Simulation summary

polar Pca2₁ phase of ZrO₂ with 3.12 cat.% Cd and compensating vacancies on 1.56% of O sites, stress-free, one quasi-random Zr31CdO63 cell, uniform polarization reversal through the tetragonal structure
functional: DFT (PBEsol)
remark: the same calculation in r2SCAN+rVV10 missed its lab check; real films switch at far lower fields
Ec (intrinsic, max. path slope, forward): 8.6 MV/cm
ideal coercive field from the steepest point of the switching energy profile, backward: 6.9 MV/cm